Computed values

dissociative ionization of gaseous Ca(OH)₂ to Ca(OH)⁺ + OH + 2e⁻ by electron impact by r²SCAN-D4//ωB97X-D3(BJ) (remark: not checked against measurements) => thermochemical threshold energy at 0 K 9.90 eV
gas-phase ion-pair formation e⁻ + ZrCl3(NHMe) → ZrCl2(NHMe)⁺ + Cl⁻ + e⁻ by ωB97M-V//ωB97X-D3(BJ) (remark: not checked against measurements) => thermochemical threshold energy at 0 K 8.35 eV